DFT results

* AlH3(NMe3) adsorbed on bare Cu(111), adsorbed without dissociation, 1.14/nm²: vdW-DF2 (remark: at best metastable, as a reacted form is lower in r2SCAN+rVV10) shortest interfacial H-Cu bond, adsorbate H to substrate Cu 1.72 angstrom